DFT results

We ran PET-OMat-S (machine-learned potential) on Rb-site Ba (next to 3 Bi and 6 K) in Rb2K4SbBi (P-6m2) (on 1 of 6 sublattice sites) and found that its substitutional energy is -0.58 eV.